DFT (PBEsol) predicts that NaZn2 (space group P6/mmm) (external pressure of 4 GPa) (remark: doubtful) has a mean Fermi velocity ⟨vF⟩ of 9.447 10⁵ m/s.